r²SCAN gives compositionally disordered face-centered cubic Cu0.917Pt0.083 an a of 3.616 Å, an average Cu-Cu nearest-neighbor distance of 2.550 Å, a mean Cu-Pt bond distance of 2.591 Å and an average Pt-Pt nearest-neighbor distance of 2.692 Å. r²SCAN+rVV10 predicts that polar orthorhombic (Pca21) ZrO2 with La on 6.25% of the cation sites and Nb on 6.25% of the cation sites (stress-free, one quasi-random Zr28La2Nb2O64 cell) (remark: not checked against measurements) has an a of 5.293 Å, a cell length b of 5.097 Å and a cell parameter c of 5.116 Å. DFT-LDA predicts that wurtzite ZnO alloyed with Be at 41.7% of the cation sites (stress-free, one quasi-random Zn28Be20O48 cell) (remark: not checked against measurements) has an a of 2.966 Å and a cell parameter c of 4.818 Å. r²SCAN+rVV10 predicts that wurtzite AlN alloyed with La at 16.7% of the cation sites ((0001) film at -2% biaxial strain, one quasi-random Al40La8N48 cell) (remark: not checked against measurements) has an a of 3.180 Å and a cell parameter c of 5.262 Å. GGA-PBEsol gives calcium and zirconium co-doped GaN, hexagonal BN-like polymorph with planarity enforced, 4.17% and 4.17% of cation sites respectively (stress-free, one quasi-random Ga44Ca2Zr2N48 cell) (remark: not checked against measurements) an a of 3.358 Å and a cell parameter c of 4.695 Å. DFT-LDA gives wurtzite AlN with Zn on 8.33% of the cation sites and Ge on 8.33% of the cation sites (stress-free, one quasi-random Al40Zn4Ge4N48 cell) (remark: not checked against measurements) an a of 3.099 Å and a cell parameter c of 4.984 Å. r²SCAN gives wurtzite AlN with Mg on 8.33% of the cation sites and Si on 8.33% of the cation sites (stress-free, one quasi-random Al40Mg4Si4N48 cell) (remark: not checked against measurements) an a of 3.113 Å and a cell parameter c of 4.990 Å. DFT-LDA gives La,W-codoped polar orthorhombic HfO2 (Pca2₁) with 12.5% La and 6.25% W on the cation sites (stress-free, one quasi-random Hf26La4W2O64 cell) (remark: not checked against measurements) an a of 5.256 Å, a cell length b of 5.057 Å and a cell parameter c of 5.076 Å. r²SCAN+rVV10 predicts that HfO2:Dy (Pca2₁, 6.25% cation-site substitution, 1.56% of O sites vacant for charge balance) (stress-free, one quasi-random Hf30Dy2O63 cell) (remark: not checked against measurements) has an a of 5.247 Å, a cell length b of 5.034 Å and a cell parameter c of 5.073 Å. GGA-PBEsol predicts that rutile TiO2 with 1 Al_Ti and 1 Li_i per 8-f.u. cell (lowest arrangement found, stress-free, space group P1, the ideal rutile cell's axes a ≤ b) (remark: not checked against measurements) has a lattice constant a of 4.579 Å, a unit-cell dimension b of 4.677 Å, a unit-cell edge length c of 2.917 Å, a unit-cell volume per formula unit (V/Z) of 31.23 Å³ and a largest departure of a unit-cell angle from 90° of 0.6 deg. DFT-LDA predicts that wz-Zn0.67Mg0.33O with Y and compensating vacancies on 8.33% and 4.17% of the cation lattice sites, respectively (stress-free, one quasi-random Zn26Mg16Y4O48 cell) (remark: not checked against measurements) has an a of 3.232 Å and a cell parameter c of 5.118 Å. r²SCAN+rVV10 predicts that polar orthorhombic (Pca21) Hf0.5Zr0.5O2 with Sr on 3.12% of the cation sites and compensating vacancies on 1.56% of the O sites ((111) film at -1% biaxial strain, one quasi-random Zr16Hf15SrO63 cell) (remark: not checked against measurements) has an a of 5.238 Å, a cell length b of 5.030 Å and a cell parameter c of 5.069 Å. DFT-LDA predicts that rock-salt AlN co-doped with 12.5 at.% Mg and 12.5 at.% Ti (cation basis) (stress-free, one quasi-random Al36Mg6Ti6N48 cell) (remark: not checked against measurements) has an a of 4.069 Å. GGA-PBEsol predicts that Ni2ZnGe [Fm-3m] has a lattice constant a of 5.725 Å. DFT-LDA predicts that perovskite CaTiO3 with 1 Ga for Ti and 1 interstitial H in 8 formula units (lowest arrangement found, stress-free, space group P1, pseudocubic axes a ≤ b ≤ c) (remark: not checked against measurements) has a lattice constant a of 3.768 Å, a unit-cell dimension b of 3.776 Å, a unit-cell edge length c of 3.780 Å, a unit-cell volume per formula unit (V/Z) of 53.77 Å³, an average bond angle at the anions bridging octahedra of 152.2 deg and a largest departure of a unit-cell angle from 90° of 1.6 deg. Experimentally, TaC (Fm-3m) has a = 4.45 Å. RPBE predicts that tantalum monocarbide [Fm-3m] has a lattice constant a of 4.496 Å.